Calculated properties

Sn2Pb2SSe2Te in Pmm2 / rev-vdW-DF2 (remark: doubtful: the cell and its end members may not have kept one structure) / energy of mixing from Pb4SSe2Te and Sn4SSe2Te in the Pmm2 structure: 5.150 meV/atom